Compound, Symmetry, Case, Method, Remark, Result
pyrochlore Sc2Si2O7, Fd-3m, "Sc and Si on each other's sites, charge: 0", r²SCAN, -, energy to exchange two nearby atoms 4.07 eV
TaTl₂KBr₈, P1̄, -, r2SCAN+rVV10, -, theoretical least direct gap with spin-orbit coupling 1.09 eV
BaLa5Te8, I-4, "(110) surface, ending in Ba over Te and, on the other side, ending in Te over La", r2SCAN+rVV10, -, mean surface energy 0.70 J/m²; mean tensile surface stress averaged over directions 0.4 N/m
TiMg₃SrN₄, I4₁/a, "antisite Sr on the Mg sublattice, site 16f at 0.02 0.41 0.06, in the growth that favours it most", r2SCAN with HSE06 band edges, -, formation energy with Fermi level in mid gap 1.26 eV
AgC₂N₃ (silver(I) dicyanamide), Pnma, "(011) surface, top layer CN₂, then AgC, from the bulk band edges", r2SCAN+rVV10, -, ionization potential 6.35 eV
Mn₃Cs₂Te₄(010) surface, Ibam, "top layer Mn, then CsTe₂", r2SCAN+rVV10, -, surface energy 0.44 J/m²
monoclinic AlNbO4, C2/m, "(010) surface, ending in AlNbO4 over AlNbO4, from the bulk band edges", r²SCAN, -, electron affinity 3.27 eV
CuZn2IrO6, P21/c, "(10-2) surface, ending in half a plane of Cu over O, from the bulk band edges", r²SCAN, -, ionization potential 6.02 eV
A15 Nb3Sn, Pm-3n, "(110) surface, ending in half a plane of Sn over Nb", r²SCAN, -, work function 4.44 eV
Zr₄GeN₂(001) surface, Cmcm, "top layer ZrGe, then Zr and, on the other side, top layer Zr, then N", r²SCAN, -, mean surface energy 1.98 J/m²; mean tensile surface stress averaged over directions 2.7 N/m
rhombohedral B4C, R-3m, "C vacancy, site 3a at 0 0 0", r2SCAN with HSE06 band edges, -, emission width at 300 K (hole capture at charge -1) 0.28 eV
Cd₄Se₃S, Pmn2₁, -, r2SCAN+rVV10 with HSE06 band edges, -, p type limit above valence band -0.14 eV; n type limit below conduction band -0.86 eV
C₃H₆N₇NaO₂(112̄) surface, C2/c, "top layer a half-occupied layer of Na₂H₆, then CH₂NO₂", r2SCAN+rVV10, -, outer atoms move out from slab middle (Na) -0.90 Å
ScSbSe₃, R3m, -, r2SCAN+rVV10 with HSE06 band edges, -, p type limit above valence band -0.50 eV; n type limit below conduction band 0.94 eV
Ta₂MgS₄(010) surface, Imm2, "top layer 2 S, then 2 Ta, from the bulk band edges", HSE06, -, ionization potential 5.75 eV
PtMgSr₃O₆, R3̄c, "missing Sr atom, in the growth that favours it most", r2SCAN with HSE06 band edges, further charges may be stable, formation energy with Fermi level in mid gap 0.40 eV